{"formula": "C substituting for O, with H added, near the a-SiO2/a-InGaZnO4 interface", "case": "within non-crystalline InGaZnO4, 6.7 Å from interface no. 2", "xc": "HISS", "remark": "one site in one model; one charge is only metastable; the glass itself may hold the carrier; the passivant doesn't stay bonded at the defect; includes a wider rearrangement of the stack; an unsure charge correction; the same calculation in HSE06 missed its lab check", "+5/+4 trap level above the valence band edge of amorphous InGaZnO4 [eV]": 3.59}
{"formula": "N substituting for O, with H added, near the a-Al2O3/a-InGaZnO4 interface", "case": "within non-crystalline InGaZnO4, 0.2 Å from interface no. 1", "xc": "DFT-r2SCAN", "remark": "one site in one model; one charge is only metastable; the glass itself may hold the carrier; the passivant doesn't stay bonded at the defect; includes a wider rearrangement of the stack; its depth differs with its charge; the same calculation in HSE06 missed its lab check", "+5/+4 trap level above the valence band edge of amorphous InGaZnO4 [eV]": 1.53}
{"formula": "Al on Ga's site with added F near the interface of amorphous HfO2 on amorphous InGaZnO4", "case": "1.0 Å into the amorphous InGaZnO4 from interface 1", "xc": "DFT-HSE06", "remark": "one site in one model; a metastable level; the glass itself may hold the carrier; the passivant doesn't stay bonded at the defect; includes a wider rearrangement of the stack; this method missed its lab check", "0/-1 trap level above the valence band edge of amorphous InGaZnO4 [eV]": 1.71}